First-principles data

AgAlTe2(101) covered by rhombohedral GeTe(11-20) was studied in r²SCAN+rVV10 with HSE06 band edges, where its valence offset (film less substrate) equals 0.633 eV and its conduction offset (film less substrate) equals -0.624 eV.
Within r²SCAN+rVV10 with HSE06 band edges, BiTaO4(010) covered by GaP(110) is found to have a valence offset (film less substrate) of 2.04 eV and a conduction offset (film less substrate) of 0.0367 eV.
Within r²SCAN+rVV10 with HSE06 band edges, Ca2SnO4(010) covered by MnTiO3(01-12) is found to have a valence offset (film less substrate) of 1.42 eV and a conduction offset (film less substrate) of 0.305 eV.
Within r²SCAN+rVV10 with HSE06 band edges, R-3c LaAlO3(10-14) on F-43m AlP(110) is found to have a valence offset (film less substrate) of -3.17 eV and a conduction offset (film less substrate) of -0.188 eV.
Within r²SCAN+rVV10 with HSE06 band edges, La2SiO5(010) covered by Tl2PtCl6(100) is found to have a valence offset (film less substrate) of -0.0360 eV and a conduction offset (film less substrate) of -3.72 eV.
Within r²SCAN+rVV10 with HSE06 band edges, I4/mcm SrS2(112) on P-4m2 InGaP2(001) [zincblende (100)] is found to have a valence offset (film less substrate) of -0.173 eV and a conduction offset (film less substrate) of 0.422 eV.
Within r²SCAN+rVV10 with HSE06 band edges, Pnma Ca3SiO(100) on F-43m ZnSe(110) is found to have a valence offset (film less substrate) of 1.33 eV and a conduction offset (film less substrate) of -0.455 eV.
Within r²SCAN+rVV10 with HSE06 band edges, CuRhO2(01-12) covered by BaSiF6(11-20) is found to have a valence offset (film less substrate) of -4.74 eV and a conduction offset (film less substrate) of 3.28 eV.
Fm-3m Rb2TeCl6(100) on Pa-3 MgTe2(100) was studied in r²SCAN+rVV10 with HSE06 band edges, where its valence offset (film less substrate) equals -1.76 eV and its conduction offset (film less substrate) equals -0.431 eV.
WSe2(0001) covered by NdS2(100) was studied in r²SCAN+rVV10 with HSE06 band edges (remark: 4f levels left out), where its valence offset (film less substrate) equals -0.814 eV and its conduction offset (film less substrate) equals -1.21 eV.
R-3 MgPdF6(0001) on R-3c Al2O3(0001), fit 2 was studied in r²SCAN+rVV10 with HSE06 band edges, where its valence offset (film less substrate) equals -2.32 eV and its conduction offset (film less substrate) equals -6.28 eV.
trigonal SiO2(01-11) covered by RuSi(100), fit 3 was studied in r²SCAN+rVV10 with HSE06 band edges, where its valence offset (film less substrate) equals 3.83 eV and its conduction offset (film less substrate) equals -3.34 eV.